Within r2SCAN+U, Cs2UB2O6 (space group R-3m, rhombohedral) is found to have an atomic volume of 17 Å³/atom. Within r2SCAN, Ta5NbC6 (space group C2/m) is found to have a mean Bader effective charge QB of Ta of 2.02 e, a mean Bader effective charge QB of Nb of 1.80 e and a mean Bader effective charge QB of C of -1.98 e. HgCdSe2 (space group R3m) was studied in r2SCAN+rVV10, where its compression modulus equals 54 GPa. Within r2SCAN+rVV10, Bi2HgK2Cs2 (space group R-3m, rhombohedral) is found to have an effective hole mass parallel to the ab plane of 1.5 m_0 and a mh* along c of 1.7 m_0.